{"compound": "InGaZnO₄ in a low-density amorphous state at 4.75 g/cm³", "system": "O atom (of a hydroxyl; neighbours Ga at 2.05 Å (which has 5 O), Zn at 2.15 Å (4 O), In at 2.33 Å (5 O); H at 0.972 Å; 0.97 Å from the defect) at interstitial H (charge +1; as a hydroxyl; nearest metals Ga at 2.4 Å, Zn at 2.6 Å, In at 2.7 Å, Ga at 3.2 Å and Zn at 3.3 Å)", "method": "LAK with a full core hole on r2SCAN geometries", "remark": "such values missed their lab check; a learned potential made the glass; includes a lasting rearrangement of the glass", "O K-edge XANES onset shift (same atom, with defect minus without) [eV]": 2.42, "O K-edge XAS centroid shift vs. the same atom in the defect-free structure [eV]": 0.94}
{"compound": "a-InGaZnO (In:Ga:Zn = 3:2:1)", "system": "O atom (neighbours Ga at 1.84 Å (which has 4 O), In at 2.12 Å (5 O), In at 2.21 Å (6 O); 2.47 Å from the defect) at an O vacancy (charge 0; the missing O was bonded to 2 In and 2 Ga; nearest metals Ga at 1.7 Å, Ga at 1.8 Å, In at 2.0 Å, In at 2.4 Å and In at 3.5 Å)", "method": "LAK with a full core hole on r2SCAN geometries", "remark": "such values missed their lab check; a learned potential made the glass; includes a lasting rearrangement of the glass", "O K-edge XANES onset shift (same atom, with defect minus without) [eV]": -0.28, "O K-edge XAS centroid shift vs. the same atom in the defect-free structure [eV]": -0.32}
{"compound": "amorphous In-Zn oxide (In:Zn = 1:2)", "system": "hydroxyl's O at interstitial H (charge +1)", "method": "LAK with a full core hole on r2SCAN geometries", "remark": "such values missed their lab check; a learned potential made the glass; some sites aren't minima in HSE06; some sites include a lasting rearrangement of the glass", "O K-edge XANES onset shift vs. the same atom without the defect (max of 27 sites) [eV]": 2.34, "site-to-site variation in the shift of the oxygen K-edge onset (1σ, 27 sites) [eV]": 0.36, "mean change in the O K-edge absorption threshold of each atom on introducing the defect, over the 3 O atoms bonded to 2 In [eV]": 2.06, "average defect-induced shift in the oxygen K-edge absorption onset over the 6 sites with 2 In and 1 Zn bonded neighbours, each referenced to the same atom without the defect [eV]": 1.78, "average defect-induced shift in the oxygen K-edge absorption onset over the 9 sites with 1 In and 2 Zn bonded neighbours, each referenced to the same atom without the defect [eV]": 1.83, "mean change in the O K-edge absorption threshold of each atom on introducing the defect, over the 6 O atoms bonded to 3 Zn [eV]": 1.76}
{"compound": "amorphous Ga2O3", "system": "O atom (neighbours Ga at 1.92 Å (which has 4 O), Ga at 2.00 Å (4 O), Ga at 2.01 Å (5 O), Ga at 2.34 Å (5 O); 2.07 Å from the defect) at an O vacancy (charge +2; the missing O was bonded to 3 Ga; nearest metals Ga at 1.7 Å, Ga at 2.1 Å, Ga at 2.8 Å, Ga at 3.1 Å and Ga at 3.6 Å)", "method": "LAK with a full core hole on r2SCAN geometries", "remark": "such values missed their lab check; a learned potential made the glass; includes a lasting rearrangement of the glass", "O K-edge XANES onset shift (same atom, with defect minus without) [eV]": -0.42, "O K-edge XAS centroid shift vs. the same atom in the defect-free structure [eV]": -0.52}
{"compound": "a-Ga-Zn-O (cation ratio Ga:Zn = 5:1)", "system": "O atom (of a hydroxyl; neighbours Ga at 1.87 Å (which has 4 O), Ga at 2.19 Å (5 O); H at 0.972 Å; 0.97 Å from the defect) at interstitial H (charge +1; as a hydroxyl; nearest metals Ga at 2.3 Å, Ga at 2.8 Å, Ga at 2.9 Å, Zn at 2.9 Å and Ga at 3.1 Å)", "method": "LAK with a full core hole on r2SCAN geometries", "remark": "such values missed their lab check; a learned potential made the glass", "O K-edge XANES onset shift (same atom, with defect minus without) [eV]": 1.31, "O K-edge XAS centroid shift vs. the same atom in the defect-free structure [eV]": 0.73}
{"compound": "a-In-Ga-O (cation ratio In:Ga = 1:2)", "system": "O atom (of a hydroxyl; neighbours Ga at 1.95 Å (which has 5 O), Ga at 2.06 Å (5 O), In at 2.39 Å (6 O); H at 0.973 Å; 0.97 Å from the defect) at interstitial H (charge +1; as a hydroxyl; nearest metals Ga at 2.3 Å, Ga at 2.4 Å, In at 2.8 Å, Ga at 3.0 Å and Ga at 3.0 Å)", "method": "LAK with a full core hole on r2SCAN geometries", "remark": "such values missed their lab check; a learned potential made the glass", "O K-edge XANES onset shift (same atom, with defect minus without) [eV]": 1.87, "O K-edge XAS centroid shift vs. the same atom in the defect-free structure [eV]": 0.57}
{"compound": "a-InGaZnO (In:Ga:Zn = 2:1:3)", "system": "O atom (of a hydroxyl; neighbours Zn at 2.01 Å (which has 4 O), Ga at 2.19 Å (5 O), In at 2.21 Å (6 O); H at 0.980 Å; 0.98 Å from the defect) at interstitial H (charge +1; as a hydroxyl; nearest metals Zn at 2.3 Å, In at 2.3 Å, Zn at 2.4 Å, Ga at 2.7 Å and Zn at 3.0 Å)", "method": "LAK with a full core hole on r2SCAN geometries", "remark": "such values missed their lab check; a learned potential made the glass", "O K-edge XANES onset shift (same atom, with defect minus without) [eV]": 1.66, "O K-edge XAS centroid shift vs. the same atom in the defect-free structure [eV]": 1.01}
{"compound": "a-InGaZnO (In:Ga:Zn = 1:1:2)", "system": "O atom (neighbours Ga at 1.86 Å (which has 4 O), Zn at 2.07 Å (4 O), Zn at 2.19 Å (4 O), In at 2.20 Å (5 O); 2.89 Å from the defect) at an O vacancy (charge 0; the missing O was bonded to 1 In, 1 Ga and 2 Zn; nearest metals Zn at 1.8 Å, In at 1.9 Å, Zn at 1.9 Å, Ga at 2.5 Å and Zn at 3.4 Å)", "method": "r2SCAN with a full core hole", "remark": "such values missed their lab check; a learned potential made the glass", "O K-edge XANES onset shift (same atom, with defect minus without) [eV]": 0.00, "O K-edge XAS centroid shift vs. the same atom in the defect-free structure [eV]": -0.28}
{"compound": "a-InGaZnO (In:Ga:Zn = 5:1:3)", "system": "O atom (of a hydroxyl; neighbours In at 2.21 Å (which has 6 O), In at 2.24 Å (5 O), In at 2.37 Å (6 O); H at 0.992 Å; 0.99 Å from the defect) at interstitial H (charge +1; as a hydroxyl; nearest metals Ga at 2.5 Å, In at 2.6 Å, In at 2.6 Å, In at 2.9 Å and In at 3.1 Å)", "method": "r2SCAN with a full core hole", "remark": "such values missed their lab check; a learned potential made the glass", "O K-edge XANES onset shift (same atom, with defect minus without) [eV]": 1.86, "O K-edge XAS centroid shift vs. the same atom in the defect-free structure [eV]": 1.19}
{"compound": "a-In-Ga-O (cation ratio In:Ga = 1:1)", "system": "O atom (neighbours Ga at 1.90 Å (which has 3 O), In at 2.10 Å (6 O), In at 2.17 Å (6 O); 2.13 Å from the defect) at an O vacancy (charge 0; the missing O was bonded to 1 In and 2 Ga; nearest metals Ga at 1.5 Å, Ga at 1.7 Å, In at 2.3 Å, In at 3.5 Å and In at 3.6 Å)", "method": "LAK with a full core hole on r2SCAN geometries", "remark": "such values missed their lab check; a learned potential made the glass", "O K-edge XANES onset shift (same atom, with defect minus without) [eV]": -1.05, "O K-edge XAS centroid shift vs. the same atom in the defect-free structure [eV]": -0.21}
{"compound": "a-In-Ga-O (cation ratio In:Ga = 2:1)", "system": "O atom (neighbours Ga at 1.85 Å (which has 4 O), In at 2.08 Å (5 O), In at 2.31 Å (5 O); 2.19 Å from the defect) at an O vacancy (charge +2; the missing O was bonded to 2 In and 2 Ga; nearest metals In at 2.1 Å, Ga at 2.2 Å, In at 2.2 Å, Ga at 2.5 Å and Ga at 3.7 Å)", "method": "r2SCAN with a full core hole", "remark": "such values missed their lab check; a learned potential made the glass", "O K-edge XANES onset shift (same atom, with defect minus without) [eV]": -0.78, "O K-edge XAS centroid shift vs. the same atom in the defect-free structure [eV]": -0.15}
{"compound": "a-InGaZnO (In:Ga:Zn = 2:3:1)", "system": "O atom (neighbours Ga at 1.81 Å (which has 4 O), In at 2.14 Å (5 O), In at 2.17 Å (4 O); 3.38 Å from the defect) at an O vacancy (charge 0; the missing O was bonded to 3 In; nearest metals In at 1.8 Å, In at 2.0 Å, In at 2.5 Å, Zn at 3.4 Å and Ga at 3.5 Å)", "method": "r2SCAN with half a core hole", "remark": "such values missed their lab check; a learned potential made the glass", "O K-edge XANES onset shift (same atom, with defect minus without) [eV]": -0.46, "O K-edge XAS centroid shift vs. the same atom in the defect-free structure [eV]": 0.41}
{"compound": "amorphous In-Zn oxide (In:Zn = 2:1)", "system": "O atom (of a hydroxyl; neighbours In at 2.13 Å (which has 6 O), In at 2.16 Å (6 O); H at 0.992 Å; 0.99 Å from the defect) at interstitial H (charge +1; as a hydroxyl; nearest metals In at 2.6 Å, In at 2.7 Å, In at 3.0 Å, In at 3.1 Å and In at 3.1 Å)", "method": "r2SCAN with a full core hole", "remark": "such values missed their lab check; a learned potential made the glass; includes a lasting rearrangement of the glass", "O K-edge XANES onset shift (same atom, with defect minus without) [eV]": 1.70, "O K-edge XAS centroid shift vs. the same atom in the defect-free structure [eV]": 1.18}
{"compound": "a-Ga-Zn-O (cation ratio Ga:Zn = 1:1)", "system": "O atom (neighbours Ga at 1.87 Å (which has 4 O), Ga at 1.89 Å (4 O), Ga at 1.91 Å (3 O); 2.98 Å from the defect) at an O vacancy (charge 0; the missing O was bonded to 1 Ga and 2 Zn; nearest metals Ga at 1.4 Å, Zn at 1.5 Å, Zn at 1.8 Å, Ga at 3.3 Å and Ga at 3.4 Å)", "method": "r2SCAN with half a core hole", "remark": "such values missed their lab check; a learned potential made the glass", "O K-edge XANES onset shift (same atom, with defect minus without) [eV]": -0.92, "O K-edge XAS centroid shift vs. the same atom in the defect-free structure [eV]": -0.05}
{"compound": "a-Ga-Zn-O (cation ratio Ga:Zn = 1:2)", "system": "O atom (neighbours Zn at 1.89 Å (which has 2 O), Zn at 1.92 Å (4 O), Zn at 1.95 Å (4 O); 2.8 Å from the defect) at an O vacancy (charge 0; the missing O was bonded to 4 Zn; nearest metals Zn at 1.4 Å, Zn at 1.4 Å, Zn at 1.7 Å, Zn at 3.1 Å and Zn at 3.4 Å)", "method": "LAK with a full core hole on r2SCAN geometries", "remark": "such values missed their lab check; a learned potential made the glass", "O K-edge XANES onset shift (same atom, with defect minus without) [eV]": -0.47, "O K-edge XAS centroid shift vs. the same atom in the defect-free structure [eV]": -0.22}